First-principles data

According to r²SCAN, W2IrCo in No. 123 has a resistivity from phonons at 300 K (in the basal plane) of 9.522 μΩ cm, a resistivity from phonons at 300 K (along c) of 13.95 μΩ cm, an electron-phonon coupling constant λ of 0.332 and an electrons' mean free path at 300 K of 9.151 nm.